First-principles data

a layer of atomic H on the stepped Ir(211) surface, 9.6 H atoms/nm² | r2SCAN+rVV10 on rescaled rev-vdW-DF2 geometries (remark: the same calculation in rev-vdW-DF2 missed its lab check on pure metals) | mean adsorption energy per H atom (H taken from gaseous ½ H2, negative if exothermic) -0.78 eV
an adlayer of TaCp on N-terminated ε-TaN(10-11), 1.96 nm² cell | RPBE//rev-vdW-DF2 (remark: not checked against measurements) | adsorbate formation energy averaged over the layer, 3.6 nm⁻², with chemical potentials set by Ta(s), CH₄(g) and H₂(g) 5.86 eV | adsorbate formation energy averaged over the layer, 4.1 nm⁻², with chemical potentials set by Ta(s), CH₄(g) and H₂(g) 6.10 eV
V_O defect in the interface region of a-SiO₂ on a-InGaZnO₄, interface model 2, d_int = 3.2 Å (in a-InGaZnO₄, from interface #1) | TASK (remark: one site in one model; the glass itself may hold the carrier; a nearby site is lower; a lower state of another sort isn't counted; a lower structure may be missing; the same calculation in HSE06 missed its lab check) | thermodynamic charge-state transition energy (+2/0) measured from the valence band top of amorphous InGaZnO₄ 1.52 eV
Pt₂Si (diplatinum silicide) (space group I4/mmm, No. 139), Pt-rich by 0.2 at.% | RPBE + dilute-defect thermodynamics (remark: the same calculation in r2SCAN missed its lab check on diffusion in compounds) | effective activation energy of Pt vacancy diffusion along the c axis at 300 °C (formation + migration) 3.14 eV | effective diffusion activation energy, interstitial Pt, c direction, 300 °C, including formation and migration contributions 2.85 eV
reaction CH₂CH* + O* → CH₂C* + OH* on the Ru(0001) surface | RPBE//rev-vdW-DF2 | energy barrier measured from the isolated adsorbed reactants 1.29 eV
gas-phase DI channel e⁻ + GaF₂Br → 2e⁻ + GaF₂⁺ + Br | r2SCAN-D4//ωB97X-D3(BJ) (remark: not checked against measurements) | thermochemical threshold at 0 K 12.93 eV
Sc + Rb system (two neutral atoms in free space), lowest-energy electronic solution found, vs. two non-interacting atoms | scalar-relativistic r2SCAN (remark: not checked against measurements) | pair potential V(r) at r = 1.2 Å 64.00 eV | pair potential V(r) at r = 1.3 Å 44.57 eV | pair potential V(r) at r = 1.4 Å 31.19 eV | pair potential V(r) at r = 1.5 Å 21.94 eV | pair potential V(r) at r = 1.6 Å 15.47 eV | pair potential V(r) at r = 1.8 Å 7.631 eV
Y-doped wurtzite Al₀.₇₅Sc₀.₂₅N with Y on 16.7% of cation sites, film orientation (0001), biaxial strain -1%, one Al₂₈Sc₁₂Y₈N₄₈ SQS, switching path: uniform, via layered hexagonal | DFT (LDA) (remark: the same calculation in r2SCAN+rVV10 missed its lab check; real films switch at far lower fields) | theoretical intrinsic coercivity from the steepest slope of the polarization-reversal path, forward 24.0 MV/cm | intrinsic coercive field from the maximum slope of the switching path, backward 23.7 MV/cm
α-cristobalite SiO₂(101) surface with 4.9 single silanol groups per nm², O atom (in C13H17HfO; bonded to C and Hf; accepting 2 H bonds from O) of the adsorbed product of the step O-H* + Hf(MeCp)2Me(OMe) → O-Hf(MeCp)2(OMe)* + CH4, adsorbate coverage of 0.61 per nm² | HSE06 ΔSCF on r2SCAN+rVV10 geometries (remark: not checked against measurements; the product may have lower forms) | core-level O 1s binding-energy shift (relative to O bonded to C and Hf in gaseous Hf(MeCp)2Me(OMe)) 0.70 eV
reactant complex of the gas-phase ligand exchange Rh(C2H4)2(acac) + BH3 → RhH(C2H4)2 + BH2OC(CH3)(CHC(CH3)(O)), singlet; acac: acetylacetonate | PBE0-D3(BJ)//ωB97X-D3(BJ) (remark: not checked against measurements) | 298 K enthalpy referenced to the isolated reactants -78.1 kJ/mol
amorphous InGaZnO₄ (a-InGaZnO₄), In atom (bonded to 6 O; 3.59 Å from the defect) at an O vacancy (charge 0; the missing O was bonded to 2 Ga and 1 Zn; nearest metals Ga at 1.4 Å, Ga at 1.5 Å, Zn at 2.8 Å, In at 2.9 Å and In at 3.4 Å) | DFT-r2SCAN (remark: not checked against measurements; a learned potential made the glass; includes a lasting rearrangement of the glass; with the core hole its sign may differ) | In 1s BE shift (initial state only) vs. mean In BE of the defect-free film -0.29 eV | In 1s binding energy shift in the initial-state approximation, relative to the same atom without the defect -0.09 eV
gaseous Mo(SiMe3)F5⁺, doublet, rearranged, cation of: pentafluoro(trimethylsilyl)molybdenum | ωB97X-D3(BJ) | net atomic charge of molybdenum in the Hirshfeld scheme 1.18 e | minimum Hirshfeld charge on a single F atom -0.15 e | most positive Hirshfeld charge on a single F atom -0.12 e | Hirshfeld spin population on the Mo atom 0.79 | min. Hirshfeld spin on one F atom 0.01 | maximum Hirshfeld Nα − Nβ on one F atom 0.09
a-In-Ga-O (cation ratio In:Ga = 1:1), Ga atom (bonded to 5 O at 1.83 to 2.12 Å), quenched, defect-free, sample ID 2 | LAK on r2SCAN geometries (remark: such values missed their lab check; a learned potential made the glass) | gallium-71 quadrupolar coupling C_Q -24.5 MHz
amorphous Si₄₀O₇₀ (SiOₓ, x = 1.75), reaction Si-O + H2O → Si-OH + H-O of one molecule with one Si-O bond, for the bond with the lowest-energy transition state found | rev-vdW-DF2 on r2SCAN+rVV10 geometries (remark: barely checked against measurements; the glass is a bond-switching model; probably about 0.2 eV too low, to judge by coupled cluster on molecules) | ETS − E(lowest state of the molecule beside the bond) 0.79 eV
Mo (space group Im-3m), (111) top surface, current in that plane and perpendicular to [10-1], single crystal with fully diffuse surfaces | r2SCAN + a Boltzmann size-effect model (remark: not checked against measurements) | square-wire resistivity at 295 K and 5 nm linewidth 17.4 micro-ohm cm | square-wire resistivity at 295 K and 10 nm linewidth 11.3 micro-ohm cm | square-wire resistivity at 295 K and 20 nm linewidth 8.23 micro-ohm cm
amorphous Al2O3 with 7.2 OH per nm², reaction O-H* + AlMe2(OiPr) → O-AlMe(OiPr)* + CH4 (AlMe2(OiPr) = isopropoxodimethylaluminium) at a full inhibitor layer of aniline (bound by aniline + OH* → C6H6N* + H2O; 4.5 per nm²), 1.11 nm² cell | optB88-vdW//r2SCAN+rVV10 (remark: not checked against measurements; one patch of a glass that a learned potential made; the slab has a lower form) | transition-state energy relative to the separated reactants 0.70 eV | activation barrier from the adsorbed state 1.40 eV | ΔETS = ETS(with inhibitor) − ETS(without inhibitor), best site on each surface 2.52 eV | overall reaction energy, separated reactants to separated products -1.20 eV
the reaction CH3NH* → CH2NH* + H* on Si-terminated C49-TiSi2(021) (axes a < c < b) | rev-vdW-DF2 | C–H distance in the transition state, breaking bond 1.82 Å | TS imaginary mode frequency with a frozen slab (absolute value) 502 1/cm | net Bader charge of the adsorbate at the transition state -1.25 e | zero-point energy contribution to the forward activation barrier -0.19 eV
amorphous In-Zn oxide (In:Zn = 1:1), O atom (neighbours Zn at 1.97 Å (which has 4 O), Zn at 2.04 Å (4 O), In at 2.09 Å (5 O), In at 2.18 Å (6 O); 2.69 Å from the defect) at an O vacancy holding one H (charge +1; as H on metal; the missing O was bonded to 2 In and 1 Zn; nearest metals In at 2.0 Å, Zn at 2.1 Å, In at 2.2 Å, In at 3.1 Å and Zn at 3.7 Å) | r2SCAN ΔSCF (remark: not checked against measurements; a learned potential made the glass; without the cell's charged background, about 0.2 eV higher per unit of positive charge) | O 1s BE shift vs. mean O BE of the defect-free film -0.14 eV
the gas-phase dissociation HfF4(CO) → HfF4 + CO | r2SCAN-D4//ωB97X-D3(BJ) (remark: not checked against measurements) | dissociation energy at 0 K 0.32 eV
a free-standing (101) film of 5 cation layers cut from tetragonal (P42/nmc) ZrO2, indexed on a 3.6 × 3.6 × 5.2 Å cell, with 4 HF taken up on each face per 45 Å² cell | r2SCAN+rVV10 (remark: not checked against measurements) | tensile (+) or compressive (−) surface stress along the cell's 7.19 Å axis -2.22 N/m | in-plane surface stress normal to the 7.19 Å lattice vector (positive = tensile) 0.31 N/m | surface shear stress magnitude along the 7.19 Å cell vector 0.00 N/m
MgF₂ (magnesium fluoride) (space group P4₂/mnm, No. 136), cleavage along the (100) plane, rutile form, two fluorine-terminated surfaces, layer spacing at the cut 0.49 Å before cleavage | DFT-r2SCAN (remark: on a k-mesh that may miss the band edges) | calculated band gap at a rigid opening of 1.05 Å 7.17 eV | calculated band gap at a rigid opening of 1.4 Å 6.94 eV | calculated band gap at a rigid opening of 1.9 Å 6.72 eV | calculated band gap at a rigid opening of 2.6 Å 6.65 eV | calculated band gap at a rigid opening of 3.6 Å 6.74 eV
gas-phase dissociation Si(nPr)F3⁻ → Si(nPr)F2⁻ + F | ωB97M-V//ωB97X-D3(BJ) (remark: not checked against measurements; the ion is at best metastable; a dipole-bound anion wouldn't show in this basis) | D(0 K) 4.41 eV
non-crystalline In–Ga–Zn oxide with [In]:[Ga]:[Zn] = 2:1:1, O atom (neighbours Ga at 1.98 Å (which has 4 O), In at 2.12 Å (5 O), Zn at 2.15 Å (5 O), In at 2.19 Å (6 O); 3.67 Å from the defect) at interstitial H (charge -1; as H on metal; nearest metals Ga at 1.8 Å, In at 2.0 Å, Zn at 2.5 Å, In at 3.1 Å and Ga at 3.2 Å) | LAK ΔSCF on r2SCAN geometries (remark: not checked against measurements; a learned potential made the glass; usually not the lowest form at this charge; without the cell's charged background, about 0.2 eV higher per unit of positive charge) | O 1s BE shift vs. mean O BE of the defect-free film -0.01 eV
TiH(NH2)Cl adsorbed on N/Ti-terminated TiN(100) | rev-vdW-DF2 | shortest Ti–N bond length between adsorbate and surface 1.92 Å | shortest bond from adsorbate Ti to surface Ti 2.91 Å | shortest Cl–Ti bond length between adsorbate and surface 2.72 Å | shortest H–Ti bond length between adsorbate and surface 1.92 Å | shortest N–Ti bond length between adsorbate and surface 2.25 Å | titanium–chlorine bond length in the adsorbate 2.32 Å